Computed values

compound	system	method	remark	result
amorphous In-Ga-Zn oxide (In:Ga:Zn = 1:4:1)	Ga atom (bonded to 4 O at 1.84 to 1.94 Å), defect-free, quenched sample 8	r2SCAN	such values missed their lab check; a learned potential made the glass	⁷¹Ga quadrupolar coupling constant C_Q -12.9 MHz; asymmetry ηQ of the quadrupole coupling tensor 0.75
amorphous gallium zinc oxide with an atomic Ga:Zn ratio of 2:1	Ga atom (with a share of the trapped electrons; neighbours O at 1.88 and 1.90 Å; H at 1.79 Å; nearest metal Zn at 2.32 Å; 1.4 Å from the defect) at an O vacancy holding one H (charge -1; as H on metal; the missing O was bonded to 2 Ga and 1 Zn; nearest metals Ga at 1.4 Å, Zn at 1.8 Å, Ga at 2.2 Å, Ga at 3.1 Å and Ga at 3.2 Å)	r2SCAN	such values missed their lab check; a learned potential made the glass; metals trap two of the electrons	⁷¹Ga quadrupolar coupling constant C_Q -34.9 MHz; asymmetry ηQ of the quadrupole coupling tensor 0.72
amorphous indium gallium oxide with an atomic In:Ga ratio of 1:5	Ga atom (with a share of the trapped electrons; neighbours O at 1.91, 1.92 and 1.96 Å; nearest metal Ga at 2.48 Å; 1.51 Å from the defect) at an O vacancy (charge 0; the missing O was bonded to 3 Ga; nearest metals Ga at 1.5 Å, Ga at 1.5 Å, Ga at 3.4 Å, Ga at 3.7 Å and Ga at 3.7 Å)	r2SCAN	such values missed their lab check; a learned potential made the glass; includes a lasting rearrangement of the glass	⁷¹Ga quadrupolar coupling constant C_Q -28.8 MHz; asymmetry ηQ of the quadrupole coupling tensor 0.38
amorphous gallium zinc oxide with an atomic Ga:Zn ratio of 5:1	Ga atom (bonded to 4 O at 1.82 to 1.86 Å), defect-free, quenched sample 7	HSE06 on r2SCAN geometries	such values missed their lab check; a learned potential made the glass	⁷¹Ga quadrupolar coupling constant C_Q -9.9 MHz
amorphous indium gallium oxide with an atomic In:Ga ratio of 1:2	Ga atom (bonded to 4 O; 3.25 Å from the defect) at an O vacancy holding one H (charge +1; as H on metal; the missing O was bonded to 3 Ga; nearest metals Ga at 1.9 Å, Ga at 2.3 Å, Ga at 2.7 Å, Ga at 2.9 Å and Ga at 2.9 Å)	HSE06 on r2SCAN geometries	such values missed their lab check; a learned potential made the glass	⁷¹Ga quadrupolar coupling constant C_Q -17.9 MHz